{"formula": "Ir at the Mo/α-Al2O3 coincidence phase boundary, (110) plane of Mo against the Al-terminated (0001) plane of α-Al2O3", "case": "preferred site, area per solute 0.77 nm², surface cell ratio 11:4, relative rotation 7.1°, residual Al2O3 strain 2.4% / -3.9%", "xc": "r2SCAN", "remark": "an idealized interface, with no sites tried inside the Al2O3", "shortest Ir-Mo distance from the solute [Å]": 2.68, "shortest Ir-Al distance from the solute [Å]": 2.74, "shortest Ir-O distance from the solute [Å]": 3.62, "Bader charge of the Ir solute [e]": -1.73, "Voronoi volume of the Ir solute [Å³]": 17.2}